Compound & System & Method & Remark & Result \\
\hline
an O vacancy with added H near the interface of amorphous Al2O3 on amorphous SiO2 & 1.2 Å into the amorphous Al2O3 from interface 1 & HSE06 & one site in one model & net magnetic moment (spin only) in charge state -1 0.00 Bohr magnetons; d(H–Al), shortest bond of the H atom, q = -1 1.714 angstrom; partial charge of the hydrogen atom from intrinsic atomic orbitals, charge state -1 -0.27 e \\
O vacancy near the interface in HfO$_2$/SiO$_2$/Si(001) & 1.6 Å from interface 2 (first SiO$_2$/HfO$_2$ interface), on the a-HfO$_2$ side, 3 Hf in the site's coordination shell & HSE06 & one site in one model & net magnetic moment (spin only) in charge state +1 1 Bohr magnetons; minimum hafnium–hafnium separation across the vacancy in the +1 charge state 3.56 angstrom; largest local magnetic moment by Hirshfeld analysis, on Hf, charge state +1 0.46 Bohr magnetons \\
a Si dangling bond (backed by one Ge, one O and one Si) with added S near the interface of HfO2/SiO2 on Si0.75Ge0.25(001) strained to Si & 0.6 Å into the Si0.75Ge0.25 from interface 1, the upper (001) face of Si0.75Ge0.25 against SiO2 & HSE06 & one site in one model & net magnetic moment (spin only) in charge state -1 0.00 Bohr magnetons; d(S–Si), shortest bond of the S atom, q = -1 2.04 angstrom; partial charge of the sulfur atom from intrinsic atomic orbitals, charge state -1 -0.67 e \\
oxygen vacancy near the interface of silicon (001) with HfO$_2$ & HfO$_2$/Si(001) interface 1 (upper Si face), 6.5 Å into the a-HfO$_2$, site coordinated by 3 Hf & HSE06 & one site in one model & net magnetic moment (spin only) in charge state +2 0.00 Bohr magnetons; minimum hafnium–hafnium separation across the vacancy in the +2 charge state 3.58 angstrom \\
H interstitial near the o-Hf$_{0.5}$Zr$_{0.5}$O$_2$(100)/a-SiO$_2$ interface & 4.1 Å into the orthorhombic Hf0.5Zr0.5O2 from interface 2, bonded to 1 O at charge +1, bonded to 1 Hf + 2 Zr at charge -1 & HSE06 & one site in one model & net magnetic moment (spin only) in charge state -1 0.00 Bohr magnetons; d(H–Hf), shortest bond of the H atom, q = -1 1.976 angstrom; partial charge of the hydrogen atom from intrinsic atomic orbitals, charge state -1 -0.25 e \\
zinc substituting for hafnium near the interface of amorphous HfO$_2$ on amorphous InGaZn$_4$O$_7$ & within a-HfO$_2$, 4.7 Å beyond interface 1, first shell of 7 O & HSE06 & one site in one model & net magnetic moment (spin only) in charge state 0 0.00 Bohr magnetons; d(Zn–O), shortest bond of the Zn atom, q = 0 1.977 angstrom; partial charge of the zinc atom from intrinsic atomic orbitals, charge state 0 1.50 e \\
H-decorated O vacancy near the interface of amorphous Al$_2$O$_3$ on amorphous InGaZnO$_4$ & d$_{int}$ = 0.4 Å (in a-Al$_2$O$_3$, from interface #2) & HSE06 & one site in one model & net magnetic moment (spin only) in charge state +1 0.00 Bohr magnetons; d(H–Al), shortest bond of the H atom, q = +1 1.655 angstrom; partial charge of the hydrogen atom from intrinsic atomic orbitals, charge state +1 -0.25 e \\
missing N atom near the SiO$_2$-on-Si$_3$N$_4$ interface & within a-Si$_3$N$_4$, 3.1 Å beyond interface 1, first shell of 3 Si & HSE06 & one site in one model & net magnetic moment (spin only) in charge state 0 1 Bohr magnetons; minimum silicon–silicon separation across the vacancy in the 0 charge state 2.81 angstrom; largest local magnetic moment by Hirshfeld analysis, on Si, charge state 0 0.54 Bohr magnetons \\
free-standing monolayer 1H-MoS2 with O in place of one S of the upper face & in a periodic sheet of 81 atoms & r2SCAN+rVV10 & - & net spin magnetisation 0.00 Bohr magnetons; radius of the widest straight channel through the sheet (to the nuclei) 1.78 Å; largest displacement of an atom as the defect relaxes 0.17 Å \\
near-interface V_O, amorphous HfO$_2$ on 1L MoS$_2$ & within a-HfO$_2$, 5.2 Å beyond interface 1, first shell of 4 Hf & HSE06+D3(BJ) & one site in one model & net magnetic moment (spin only) in charge state 0 0.00 Bohr magnetons; minimum hafnium–hafnium separation across the vacancy in the 0 charge state 3.21 angstrom \\
C vacancy near the interface of SiO2 on 4H-SiC(11-20) & 0.8 Å into the 4H-SiC from interface 2, at a site bonded to 1 O + 3 Si & HSE06 & one site in one model & net magnetic moment (spin only) in charge state -4 0.00 Bohr magnetons; min. O-Si distance across vacancy (charge state -4) 1.80 angstrom \\
Sn vacancy in freestanding monolayer 1T-SnS$_2$ & - & HSE06 & the same atoms are lower as another defect; such sites, shapes and spins missed their lab check & μ$_{spin}$, net, at charge +2 0.0 Bohr magnetons; μ$_{spin}$, net, at charge +1 1 Bohr magnetons; μ$_{spin}$, net, at charge 0 0.0 Bohr magnetons; μ$_{spin}$, net, at charge -1 1 Bohr magnetons; μ$_{spin}$, net, at charge -2 0.0 Bohr magnetons \\
Si$_4$O$_5$N$_2$ on (001) silicon & Si dangling bond (backed by three Si, a model of the Pb1 centre) with added O near the interface, in the silicon, 1.1 Å away from interface 2 & HSE06 & one site in one model; the passivant also bonds to other atoms & net magnetic moment (spin only) in charge state 0 1 Bohr magnetons; d(O–Si), shortest bond of the O atom, q = 0 1.63 angstrom; partial charge of the oxygen atom from intrinsic atomic orbitals, charge state 0 -0.88 e; largest local magnetic moment by Hirshfeld analysis, on Si, charge state 0 0.38 Bohr magnetons \\
O vacancy in the near-interface region of amorphous Al$_2$O$_3$ on (001)-oriented bixbyite In$_2$O$_3$ & within a-Al$_2$O$_3$, 1.9 Å beyond interface 2, first shell of 3 Al & HSE06 & one site in one model & net magnetic moment (spin only) in charge state +2 0.00 Bohr magnetons; minimum aluminum–aluminum separation across the vacancy in the +2 charge state 3.00 angstrom \\
a Ga dangling bond (backed by three N) near the interface of Si3N4 on the polar faces of Al0.25Ga0.75N & 0.6 Å into the Al0.25Ga0.75N from interface 1, the metal face, (0001), of Al0.25Ga0.75N against Si3N4 & HSE06 & one site in one model & net magnetic moment (spin only) in charge state +1 0.00 Bohr magnetons; d(Ga–N), shortest bond of the Ga atom, q = +1 1.877 angstrom; partial charge of the gallium atom from intrinsic atomic orbitals, charge state +1 0.92 e \\
V_O near the a-SiO$_2$/a-InGaZnO$_4$ interface, model 2 & interface 1, depth 2.3 Å into a-InGaZnO$_4$, CN(Ga) = 1, CN(In) = 1, CN(Zn) = 1 & HSE06 & one site in one model; the defect moves or rebonds away from this site & net magnetic moment (spin only) in charge state +2 0.00 Bohr magnetons; min. Ga-Zn distance across vacancy (charge state +2) 3.26 angstrom \\
N-decorated O vacancy near the interface of amorphous HfO$_2$ on amorphous In$_2$O$_3$ & d$_{int}$ = 1.0 Å (in a-HfO$_2$, from interface #1) & HSE06 & one site in one model & net magnetic moment (spin only) in charge state +3 2 Bohr magnetons; d(N–O), shortest bond of the N atom, q = +3 1.227 angstrom; partial charge of the nitrogen atom from intrinsic atomic orbitals, charge state +3 -0.15 e; largest local magnetic moment by Hirshfeld analysis, on N, charge state +3 0.97 Bohr magnetons \\
copper atom replacing tellurium in a free-standing 2H-MoTe$_2$ monolayer & - & HSE06 & such sites, shapes and spins missed their lab check & μ$_{spin}$, net, at charge +1 0.0 Bohr magnetons; d$_{NN}$(Cu–Mo), q = +1 2.65 angstrom; atomic charge of Cu by Bader partitioning, total charge +1 -0.02 e; μ$_{spin}$, net, at charge 0 1 Bohr magnetons; d$_{NN}$(Cu–Mo), q = 0 2.62 angstrom; atomic charge of Cu by Bader partitioning, total charge 0 -0.04 e \\
vacant O site near the interface of SiO$_2$ on the (001) surface of Si$_{0.75}$Ge$_{0.25}$ strained to Si & within a-SiO$_2$, 4.5 Å beyond interface 2, first shell of 2 Si & HSE06 & one site in one model & net magnetic moment (spin only) in charge state 0 0.00 Bohr magnetons; minimum silicon–silicon separation across the vacancy in the 0 charge state 2.51 angstrom \\
an S vacancy near the interface of amorphous SiO2 on monolayer MoS2 & 1.5 Å into the monolayer MoS2 from interface 2, at a site bonded to 3 Mo & HSE06+D3(BJ) & one site in one model; the defect moves or rebonds away from this site; a broken-symmetry spin state & net magnetic moment (spin only) in charge state -1 1 Bohr magnetons; minimum molybdenum–molybdenum separation across the vacancy in the -1 charge state 3.09 angstrom; largest local magnetic moment by Hirshfeld analysis, on Mo, charge state -1 0.61 Bohr magnetons \\
H interstitial near the m-HfO$_2$(001)/a-SiO$_2$ interface & within amorphous SiO$_2$, 0.5 Å off interface 2, attached to 1 O in charge state q = +1, to 2 Hf in charge state q = -1 & HSE06 & one site in one model & net magnetic moment (spin only) in charge state -1 0.00 Bohr magnetons; d(H–Hf), shortest bond of the H atom, q = -1 1.94 angstrom; partial charge of the hydrogen atom from intrinsic atomic orbitals, charge state -1 -0.30 e \\
In-deficient site (V_In) with 3 H added, close to the a-Al$_2$O$_3$/a-In$_3$GaZn$_2$O$_8$ interface & d$_{int}$ = 2.3 Å (in a-In$_3$GaZn$_2$O$_8$, from interface #1) & HSE06 & one site in one model & net magnetic moment (spin only) in charge state +3 1 Bohr magnetons; largest local magnetic moment by Hirshfeld analysis, on O, charge state +3 0.50 Bohr magnetons \\
P on S's site in free-standing monolayer SnS (puckered) & - & HSE06 & such sites, shapes and spins missed their lab check & μ$_{spin}$, net, at charge +2 1 Bohr magnetons; d$_{NN}$(P–S), q = +2 2.11 angstrom; atomic charge of P by Bader partitioning, total charge +2 -0.23 e; μ$_{spin}$, net, at charge +1 0.0 Bohr magnetons; d$_{NN}$(P–S), q = +1 2.17 angstrom; atomic charge of P by Bader partitioning, total charge +1 -0.48 e \\
S-decorated O vacancy near the interface of amorphous Al$_2$O$_3$ on amorphous InGa$_3$Zn$_2$O$_8$ & d$_{int}$ = 0.7 Å (in a-Al$_2$O$_3$, from interface #1) & HSE06 & one site in one model; its depth differs with its charge & net magnetic moment (spin only) in charge state +2 0.00 Bohr magnetons; d(S–O), shortest bond of the S atom, q = +2 1.673 angstrom; partial charge of the sulfur atom from intrinsic atomic orbitals, charge state +2 0.13 e \\
N-decorated O vacancy near the interface of amorphous HfO$_2$ on amorphous InGa$_3$Zn$_2$O$_8$ & d$_{int}$ = 5.8 Å (in a-HfO$_2$, from interface #1) & HSE06 & one site in one model & net magnetic moment (spin only) in charge state +4 1 Bohr magnetons; d(N–O), shortest bond of the N atom, q = +4 1.285 angstrom; partial charge of the nitrogen atom from intrinsic atomic orbitals, charge state +4 0.10 e; largest local magnetic moment by Hirshfeld analysis, on N, charge state +4 0.49 Bohr magnetons \\
interstitial H atom in the vicinity of the a-ZrO$_2$/a-Al$_2$O$_3$ interface & within amorphous ZrO$_2$, 3.3 Å off interface 1, attached to 1 O in charge state q = +1, to 2 Zr in charge state q = -1 & HSE06 & one site in one model & net magnetic moment (spin only) in charge state +1 0.00 Bohr magnetons; d(H–O), shortest bond of the H atom, q = +1 0.968 angstrom; partial charge of the hydrogen atom from intrinsic atomic orbitals, charge state +1 0.36 e \\
Mo_Se + V_Se pair on opposite faces of a free-standing 2H-MoSe$_2$ monolayer & - & HSE06 & may be a broken-symmetry spin state; such sites, shapes and spins missed their lab check & μ$_{spin}$, net, at charge +1 1 Bohr magnetons; μ$_{spin}$, net, at charge -1 1 Bohr magnetons; μ$_{spin}$, net, at charge -2 0.0 Bohr magnetons \\
SiO$_2$ on (001) silicon (model 3) & Si dangling bond (backed by three Si, a model of the Pb1 centre) near the interface, in the silicon, 1.1 Å away from interface 1 & HSE06 & one site in one model & net magnetic moment (spin only) in charge state -1 0.00 Bohr magnetons; shortest interatomic distance from the Si atom to a bonded neighbor, Si, charge state -1 2.336 angstrom; partial charge of the silicon atom from intrinsic atomic orbitals, charge state -1 -0.39 e \\
interstitial Cu atom in a-SiOₓ (x = 1.5) & for q = -1, averaged over cells with only the lowest-energy site of each counted & r²SCAN & the glass is a bond-switching model & M$_{tot}$ 0 Bohr magnetons \\
interstitial H near the interfaces of the Si(001)/SiO$_2$/ZrO$_2$ stack & 1.7 Å into the amorphous SiO2 from interface 1, the upper (001) face of Si against SiO2, bonded to 1 O at charge +1, bonded to 1 Si at charge -1 & HSE06 & one site in one model & net magnetic moment (spin only) in charge state 0 1 Bohr magnetons; partial charge of the hydrogen atom from intrinsic atomic orbitals, charge state 0 0.01 e; largest local magnetic moment by Hirshfeld analysis, on H, charge state 0 0.75 Bohr magnetons \\
interstitial H near the interface of Si$_{0.5}$Ge$_{0.5}$ strained to Si(001) & 1.4 Å on the Si side of interface 1, coordinated by 2 Si at charge +1 and by 1 Si at charge -1 & HSE06 & one site in one model & net magnetic moment (spin only) in charge state 0 1 Bohr magnetons; d(H–Si), shortest bond of the H atom, q = 0 1.612 angstrom; partial charge of the hydrogen atom from intrinsic atomic orbitals, charge state 0 -0.11 e; largest local magnetic moment by Hirshfeld analysis, on Si, charge state 0 0.19 Bohr magnetons \\
substitutional N at the S site in a freestanding 2H-WS$_2$ monolayer under a tensile biaxial strain of 2% & - & HSE06 & such sites, shapes and spins missed their lab check & μ$_{spin}$, net, at charge -1 0.0 Bohr magnetons; d$_{NN}$(N–W), q = -1 2.02 angstrom; atomic charge of N by Bader partitioning, total charge -1 -1.31 e \\